First-principles data

formula  system  theory  core-level C 1s binding-energy shift (relative to C bonded to 4 H in gaseous CH4) [eV]
gaseous butanethiol (BuSH)  C atom (bonded to 2 H and 2 C; the higher in binding energy of 2 such), isolated molecule  all-electron r²SCAN ΔSCF on r²SCAN+rVV10 geometries  -0.16